DFT results

[DFT (PBEsol)] 15R-ZnS, +1.6% (0001) biaxial strain, out-of-plane dimension fixed: lowest optical phonon at the zone centre (negative if imaginary) = 49.02 cm⁻¹, mean electronic relative permittivity = 6.046, long-wavelength refractive index (mean over directions) = 2.459, birefringence (extraordinary less ordinary index) = 0.004; vs measured: unstrained ZnS (phase not stated): refractive index 2.37 (bulk value); unstrained ZnS (wurtzite, P63mc): size of the birefringence 0.004 (single crystal, at 1400 nm); unstrained ZnS (zincblende, F-43m): electronic permittivity 5.35
[MACE-MPA-0 (machine-learned potential)] SnAg2H6 (P-3m1) (remark: without LO-TO splitting): highest zone-center phonon frequency = 1648 cm-1